DFT results

r²SCAN on HSE06 geometries run on zinc-blende indium phosphide, (N_P + V_In) complex, charge -2, spin 1/2, about Cs symmetry, nucleus: P with 3 In at 2.55 to 2.56 Å, with the most spin (remark: the isotropic part lacks core polarization) finished: ³¹P isotropic hyperfine interaction a_iso = 381 MHz, ³¹P anisotropic hyperfine coupling constant b (A∥ = a + 2b) = 226 MHz